We ran RPBE on rescaled r²SCAN geometries on a pair of substitutional Si and Cl atoms on the Mo sublattice of Mo (space group No. 229) (108-atom host supercell) (remark: the same calculation in r2SCAN missed its lab check on indium's pairs in Cu and Ag; may not be converged with the k-mesh) and found that its E_b of the most stable configuration found (E_b > 0 for attraction) is 0.038 eV.
When an interstitial oxygen atom paired with a substitutional phosphorus atom on the ruthenium site in Ru (space group No. 194) (pair at 1.67 Å in a cell of 96 lattice sites, no bridging host atoms, 4 Ru in the first shell of O) is calculated with DFT (r2SCAN) (remark: not checked against measurements), the binding energy E_b (positive values indicate an attractive interaction) is 1.307 eV.